Calculated properties

With harmonic transition-state theory on r2SCAN+rVV10//rev-vdW-DF2, we obtain for the reaction Si2H6* → SiH3SiH2* + H* on Mo(110) precovered with 8.0 O per nm² (1.12 nm² cell) (remark: the same calculation in rev-vdW-DF2 missed its lab check on clean surfaces' barriers; the layer rearranges into a higher form than its reference, and a lower one may exist; an adsorbate has partly split; an adsorbed state may be short-lived; it may split as it lands) a log₁₀ of the forward rate constant kf (s⁻¹) at 200 °C of 12.7, a log₁₀ of the forward rate constant kf (s⁻¹) at 300 °C of 12.7 and a log₁₀ of the forward rate constant kf (s⁻¹) at 400 °C of 12.8.
With harmonic transition-state theory on RPBE//rev-vdW-DF2, we obtain for the reaction Ru(CH2CHCHCH2)* → Ru* + CH2CHCHCH2* on Ru(0001) a log₁₀ of the forward rate constant kf (s⁻¹) at 200 °C of 5.2, a log₁₀ of the forward rate constant kf (s⁻¹) at 300 °C of 6.5, a log₁₀ of the forward rate constant kf (s⁻¹) at 400 °C of 7.5 and a log₁₀(k_−1/s⁻¹), reverse step, per site with θ = 1 for each reacting adsorbate, T = 300 °C of 7.4.